r2SCAN+rVV10 gives BeSiAs2 [Pca2_1] a magnetic moment of 0.0 μB per atom.
DFT-r2SCAN gives the (0001) surface of Pd2Ta5Mo2N6 [P3m1] (remark: on the second side of (0001), next to Pd) a barrier to splitting adsorbed H2 in r2SCAN of 0.19 eV, a transition-state energy for splitting H2 in r2SCAN of -0.08 eV and an energy of H2's fragments side by side in r2SCAN of -0.76 eV.
DFT-HSE06 predicts that ThCuTlSeS2 [Cmcm] has a calculated least direct gap of 2.87 eV.
r2SCAN+rVV10 gives the NbNaSiSb(001) surface [P4/nmm] a surface energy of 0.2 J/m².
DFT-r2SCAN predicts that the Ga2ZnZr(116) surface [I4/mmm] has a surface energy of 1.3 J/m².
DFT-r2SCAN predicts that the Al4HgO7(100) surface [C2/c] has a surface energy of 1.1 J/m².
DFT-r2SCAN predicts that Ti2BaAs2O [P4/mmm] has a density of 5.48 g/cm³, an energy above competing phases of -35 meV/atom, a cohesive energy of 5.15 eV/atom and a states at Fermi level of 0.12 per eV per atom.
r2SCAN+rVV10 gives Cd3TeI4 [I-4m2] a density of 5.11 g/cm³, an energy above competing phases of 30 meV/atom and a cohesive energy of 2.17 eV/atom.
DFT-HSE06 gives MoGeSi [I4mm] a calculated band gap of 0.0 eV.
DFT-r2SCAN gives rock-salt MnS a largest atomic moment of 4.30 μB, a magnetisation of 0.00 T and a lead of parallel spins over the best other order of -116 meV per magnetic atom. In the lab, it shows an ordered moment of 5 μB (α, for Mn, 4.2 K).
r2SCAN+rVV10 predicts that LiY2I3 [I4/mmm] has a density of 5.02 g/cm³, an energy above competing phases of 71 meV/atom and a cohesive energy of 3.58 eV/atom.
r2SCAN+rVV10 predicts that a Cu_i center in Sn3Hg4PbLi8Te16 [Pm] (remark: with one Li atom pushed out of its site) has a volume that one added Cu atom takes up of -0.4 Å³.
r2SCAN+rVV10 predicts that the Be4CdTe5(120) surface [I-4] has a surface energy of 0.5 J/m².
DFT-r2SCAN gives the Sn4RhY5(001) surface [Cmcm] a surface energy of 1.0 J/m².
DFT-r2SCAN gives the (101) surface of V32N3 [P2/m] a surface energy of 2.9 J/m².
DFT-r2SCAN gives WCrSr2O8 [I-4] a density of 5.20 g/cm³, an energy above competing phases of 15 meV/atom and a cohesive energy of 5.85 eV/atom.
r2SCANh predicts that Ti7Ba31NaPN32 [P1] has a volume of 21 Å³ per atom.
DFT-r2SCAN predicts that Zr36OsAu17C18 [P-6m2] has a magnetic moment of 0.0 μB per atom.
DFT-r2SCAN gives Ga2Fe3Mn3 [Pmmm] a magnetic moment of 0.0 μB per atom.
DFT-r2SCAN predicts that MgNb2Ir2Zn3 [I-42d] has a shear modulus of 51 GPa and a Young's modulus of 140 GPa.
DFT-r2SCAN gives Zr2MgN3 [Pnma] a magnetic moment of 0.0 μB per atom.
DFT-r2SCAN predicts that GaSc7N7 [P4/mmm] has a formation energy of -1.9 eV per atom.
DFT-r2SCAN predicts that Hg2GeSe4 [I-4] has a density of 6.89 g/cm³, an energy above competing phases of -9 meV/atom and a cohesive energy of 2.42 eV/atom. As measured, it has a density of 7.179 g/cm³ (tetragonal, low-temperature modification, calculated from X-ray cell).
a search for hops corrected in HSE06 (with a learned potential, which alone relaxed some or all structures) gives GdInO3 [P63cm] a migration barrier for interstitial Cu along the easiest path, by HSE06 of 0.58 eV.